Simulation summary

Within r²SCAN, orthorhombic Bi<sub>2</sub>O<sub>2</sub>S (Pnnm) is found to have a density of 8.87 g/cm³, an energy above competing phases of -29 meV/atom and a cohesive energy of 3.68 eV/atom.
monoclinic N<sub>4</sub>O<sub>4</sub> (P2<sub>1</sub>/c) was studied in r²SCAN+rVV10, where its density equals 1.72 g/cm³, its energy above competing phases equals 15 meV/atom and its cohesive energy equals 3.99 eV/atom. Measurements on N4O4 (solid, P21/c) find a density of 1.58 g/cm³ (corrected to 0 K).
Within r²SCAN, tetragonal W<sub>18</sub>Ta<sub>4</sub>SbP (P4mm) is found to have a density of 17.70 g/cm³, an energy above competing phases of 97 meV/atom, a cohesive energy of 7.60 eV/atom and a states at Fermi level of 0.36 per eV per atom.
rhombohedral molybdenum carbide (Mo<sub>3</sub>C<sub>2</sub>) (R-3c) was studied in r²SCAN, where its density equals 8.86 g/cm³, its energy above competing phases equals 75 meV/atom, its cohesive energy equals 6.48 eV/atom and its states at Fermi level equals 0.75 per eV per atom.
Within r²SCAN, trigonal Hg<sub>8</sub>Zr<sub>8</sub>Hf<sub>8</sub>C<sub>12</sub>O (P3m1) (no spin) is found to have a density of 11.14 g/cm³, a cohesive energy of 6.13 eV/atom and a states at Fermi level of 0.191 per eV per atom.
NbO(PO4) (Pna21) was studied in r²SCAN, where its density equals 3.33 g/cm³, its energy above competing phases equals -37 meV/atom and its cohesive energy equals 6.12 eV/atom.
cubic potassium bismuth selenide (K<sub>3</sub>BiSe<sub>3</sub>) (P2<sub>1</sub>3) was studied in r²SCAN+rVV10, where its density equals 4.12 g/cm³, its energy above competing phases equals -43 meV/atom and its cohesive energy equals 3.04 eV/atom.
orthorhombic titanium molybdenum boride (TiMoB<sub>3</sub>) (Cmcm) was studied in r²SCAN, where its density equals 6.35 g/cm³, its energy above competing phases equals 15 meV/atom, its cohesive energy equals 6.62 eV/atom and its states at Fermi level equals 0.30 per eV per atom.
Within vdW-DF-cx, rhombohedral Ti<sub>2</sub>CBi<sub>2</sub> (R-3m) is found to have a density of 8.93 g/cm³, an energy above competing phases of -20 meV/atom and a states at Fermi level of 0.51 per eV per atom.
Within r²SCAN, cubic scandium zirconium oxide (ScZr<sub>3</sub>O) (Pm-3m) is found to have a density of 5.90 g/cm³, an energy above competing phases of 147 meV/atom, a cohesive energy of 5.94 eV/atom and a states at Fermi level of 1.02 per eV per atom.
hexagonal scandium vanadium oxide (ScV<sub>7</sub>O<sub>19</sub>) (P6<sub>3</sub>mc) was studied in r²SCAN, where its density equals 2.32 g/cm³, its energy above competing phases equals 32 meV/atom and its cohesive energy equals 5.95 eV/atom.
orthorhombic cobalt silicide (Co<sub>3</sub>Si) (Cmmm) was studied in r²SCAN, where its density equals 7.99 g/cm³, its energy above competing phases equals 23 meV/atom, its cohesive energy equals 4.93 eV/atom and its states at Fermi level equals 0.58 per eV per atom.
Within r²SCAN, monoclinic cesium gallium telluride (CsGaTe<sub>2</sub>) (C2/c) is found to have a density of 4.73 g/cm³, an energy above competing phases of -56 meV/atom and a cohesive energy of 2.92 eV/atom.
Within r²SCAN+rVV10, trigonal calcium lead cadmium fluoride (CaPbCdF<sub>6</sub>) (P-3m1) is found to have a density of 6.08 g/cm³, an energy above competing phases of 26 meV/atom and a cohesive energy of 4.44 eV/atom.
Within r²SCAN, monoclinic Li<sub>2</sub>WO<sub>4</sub>·H<sub>2</sub>O (P2<sub>1</sub>) is found to have a density of 3.79 g/cm³, an energy above competing phases of 13 meV/atom and a cohesive energy of 5.00 eV/atom.
tetragonal titanium nitride (Ti<sub>29</sub>N<sub>31</sub>) (P4/mmm) was studied in r²SCAN, where its density equals 5.24 g/cm³, its energy above competing phases equals 39 meV/atom, its cohesive energy equals 6.60 eV/atom and its states at Fermi level equals 0.39 per eV per atom.
Within r²SCAN, CaNi35Zn44 (P-1) is found to have a density of 8.60 g/cm³, an energy above competing phases of 55 meV/atom, a cohesive energy of 3.07 eV/atom and a states at Fermi level of 0.35 per eV per atom.
hexagonal intermetallic Y<sub>5</sub>ZnSn<sub>3</sub> (P6<sub>3</sub>/mcm) was studied in r²SCAN, where its density equals 6.02 g/cm³, its energy above competing phases equals 27 meV/atom, its cohesive energy equals 4.32 eV/atom and its states at Fermi level equals 0.68 per eV per atom.
Within r²SCAN, N-Nb<sub>2</sub>O<sub>5</sub> is found to have a density of 4.46 g/cm³, an energy above competing phases of -71 meV/atom and a cohesive energy of 6.75 eV/atom. Experimentally, Nb2O5 (phase not stated) has a density of 4.7 g/cm³ and a cohesive energy of 6.79 eV per atom.
Within r²SCAN, BaTi10Ga26O5 (I4/mmm) is found to have a density of 6.63 g/cm³, an energy above competing phases of 79 meV/atom, a cohesive energy of 4.13 eV/atom and a states at Fermi level of 0.30 per eV per atom.
cubic Pb<sub>26</sub>CsSe<sub>26</sub>Br (Fm-3m) was studied in r²SCAN, where its density equals 7.82 g/cm³, its energy above competing phases equals 26 meV/atom and its cohesive energy equals 3.31 eV/atom.
monoclinic HfNTe (C2/m) was studied in r²SCAN, where its density equals 8.47 g/cm³, its energy above competing phases equals 34 meV/atom, its cohesive energy equals 5.81 eV/atom and its states at Fermi level equals 0.26 per eV per atom.
Zr15Co13Bi15 (Imm2) was studied in r²SCAN, where its density equals 9.94 g/cm³, its energy above competing phases equals 39 meV/atom, its cohesive energy equals 4.60 eV/atom and its states at Fermi level equals 0.20 per eV per atom.
cubic In<sub>4</sub>SiTe<sub>4</sub> (Pa-3) was studied in r²SCAN+rVV10, where its density equals 5.76 g/cm³, its energy above competing phases equals 88 meV/atom and its cohesive energy equals 3.13 eV/atom.